First-principles data

1. monoclinic La4BiSbSe2 (P2/m): HISS density of states within about 0.2 eV of the Fermi level 0.368 states/eV per atom
2. tetragonal ordered Hf0.2Zr0.8Zn (P4/mmm), uniaxial strain ε = -0.8% along [100]: HSEsol+SOC density of states within about 0.2 eV of the Fermi level 0.186 states/eV per atom
3. Sc5Ag4In (P4/mmm): WC density of states within about 0.2 eV of the Fermi level 0.865 states/eV per atom
4. monoclinic YCuGa (C2/m): DFT (r2SCAN) density of states within about 0.2 eV of the Fermi level 0.457 states/eV per atom, shear modulus (Hill average) 51.09 GPa, Young's modulus (Hill average) 128.2 GPa, Poisson's ratio (Hill average) 0.255, longitudinal speed of sound in a polycrystal 4.877 km/s, transverse speed of sound in a polycrystal 2.797 km/s
5. tetragonal BaPdRuGe2 (I-4m2), same cell size and shape as CaPdRuGe2: DFT (r2SCAN) density of states within about 0.2 eV of the Fermi level 0.423 states/eV per atom
6. orthorhombic Ba4Ga3Pb (Pmm2): DFT-PBEsol density of states within about 0.2 eV of the Fermi level 1.060 states/eV per atom
7. orthorhombic Pt3AgCu4 (Pmm2): DFT (r2SCAN) density of states within about 0.2 eV of the Fermi level 0.445 states/eV per atom
8. orthorhombic ordered Sb0.5P0.5As2Al2 (Imm2): mBEEF density of states within about 0.2 eV of the Fermi level 0.184 states/eV per atom
9. tetragonal MoPt4 (I4/m), biaxially strained by -1.2% in the (001) plane: DFT-PBEsol density of states within about 0.2 eV of the Fermi level 0.898 states/eV per atom, energy relative to the unstrained cell 5.732 meV/atom, mean in-plane stress, positive in tension -5.171 GPa
10. trigonal SnCdS2 (P-3m1), same cell size and shape as SnHgS2: WC density of states within about 0.2 eV of the Fermi level 0.197 states/eV per atom, mean Fermi velocity 4.249 10⁵ m/s
11. tetragonal PbCdSn2Se4 (I4/mmm), same cell size and shape as PbCdSn2S4: SCAN+rVV10 density of states within about 0.2 eV of the Fermi level 0.064 states/eV per atom
12. trigonal Mg6Ni2Ag (P-3m1), same cell size and shape as Mg6Ir2Ag: DFT (LDA) density of states within about 0.2 eV of the Fermi level 0.453 states/eV per atom
13. tetragonal CaRuC (P4/nmm), under 3 GPa: AM05 density of states within about 0.2 eV of the Fermi level 0.496 states/eV per atom
14. tetragonal TiNi2Pt (P4/mmm): DFT-PBEsol density of states within about 0.2 eV of the Fermi level 0.331 states/eV per atom, mean Fermi velocity 2.388 10⁵ m/s
15. Ru3Ir2Cu2 (R-3m): DFT (r2SCAN) density of states within about 0.2 eV of the Fermi level 0.828 states/eV per atom
16. cubic ZnScPdNi (F-43m): r2SCAN-L density of states within about 0.2 eV of the Fermi level 0.665 states/eV per atom, mean Fermi velocity 5.045 10⁵ m/s
17. tetragonal Cr8Ta (I4/mmm): DFT (r2SCAN) density of states within about 0.2 eV of the Fermi level 0.565 states/eV per atom
18. Ag3Ni (P4/mmm): WC density of states within about 0.2 eV of the Fermi level 0.597 states/eV per atom, mean Fermi velocity 5.055 10⁵ m/s
19. cubic MnAl (Pm-3m), +1% biaxial strain in (110), no Poisson relaxation: hybrid DFT (HSE06) density of states within about 0.2 eV of the Fermi level 0.306 states/eV per atom, spin polarisation near the Fermi level -48.46 %, largest spin moment on one atom 3.802 μB [measured: unstrained MnAl (τ, P4/mmm): ordered moment 1.94 μB (for Mn)]
20. tetragonal ZrCdAl2 (P4/mmm), same cell size and shape as ZrGaAl2: r2SCAN+rVV10 density of states within about 0.2 eV of the Fermi level 0.234 states/eV per atom, mean Fermi velocity 8.646 10⁵ m/s
21. tetragonal VCoGe (P4/nmm): rMS-RPBEl density of states within about 0.2 eV of the Fermi level 0.299 states/eV per atom
22. rhombohedral AuSn2Bi (R-3m): BLYP density of states within about 0.2 eV of the Fermi level 0.535 states/eV per atom, mean Fermi velocity 8.955 10⁵ m/s
23. tetragonal Nb8Re (I4/mmm), under 12 GPa: DFT (LDA) density of states within about 0.2 eV of the Fermi level 1.038 states/eV per atom
24. cubic Laves phase NbCr2, uniaxial strain ε = -1% along [110]: DFT (r2SCAN) density of states within about 0.2 eV of the Fermi level 1.009 states/eV per atom, energy relative to the unstrained cell 0.711 meV/atom, uniaxial stress, positive in tension -1.687 GPa